{"formula": "K6O2Se", "sg": "#162", "case": "(11-20)-oriented surface, t_film = 6.9 Å", "xc": "r²SCAN+D3(BJ)-ATM", "electron affinity [eV]": 0.93}
{"formula": "Rh5ZrSc4", "sg": "#123", "xc": "PBEsol", "density of states within about 0.2 eV of the Fermi level [states/eV per atom]": 0.511}